DFT results

compound, space group, system, functional, remark, result
diamond-cubic germanium, Fd-3m, "B–N defect pair (B_{Ge}–N_{Ge}), at the measured lattice, charge 0, C3v symmetry, local vibrational mode: the highest of 3, 2-fold degenerate", RPBE, -, "harmonic wavenumber (64-site cell, one k-point) 640 cm-1"
silicon (111) surface terminated with one OH group per outermost atom, -, "band of the antisymmetric Si-O stretch of O bonded to two Si (one mode per cell) at the reacting site after the step O-H* + SiMe3(NMe2) → O-SiMe3* + HNMe2, simulation cell of 1.2 nm²", rev-vdW-DF2, an idealized termination; the product may have lower forms, harmonic wavenumber 1046 cm-1